Computed values

## cerium oxide fluoride (CeOF) (P4/nmm, #129)
PBEsol+SOC results
magnetic moment: 0.26 μ_B/atom

## TiCo₅ (F4̄3m, #216), under biaxial strain of +0.75% in the (001) plane
EAM (force field) results
average volume per atom: 12.5 Å3/atom

## Sc₄GeSe₃ (P2/c, #13), under biaxial strain of -3% in the (001) plane
r2SCAN meta-GGA results
lattice parameter a: 6.537 Å
cell length b: 7.539 Å
c: 6.847 Å
density ρ: 5.079 g/cc
average nearest-neighbor distance: 2.664 Å
min. Sc–1NN distance: 2.629 Å

## Lu₂TaNbO₈ (P2, #3)
TASK results
calculated band gap E_g: 4.49 eV

## La₂YCu₃O₆ (C2/m, #12), under biaxial strain of +3% in the (001) plane
SevenNet-l3i5 (machine-learned potential) results
average volume per atom: 17.8 Å3/atom

## Mn2Co3In (Cmmm), on the lattice of Mn2Co3Al
GGA-PBEsol results
mean density of states in a window of roughly ±0.2 eV centred on E_F: 0.492 states/eV per atom
degree of spin polarisation around E_F: 82.22 %
largest single-site spin moment (m_max): 2.614 μ_B

## SrAl₂P₂ (P6₃/mmc, #194)
r²SCAN+D3(BJ) results
average volume per atom: 22.4 Å3/atom

## vanadium(IV) carbide (VC) (P6̄m2, #187)
MACE-MPA-0 (machine-learned potential) results
compression modulus: 305 GPa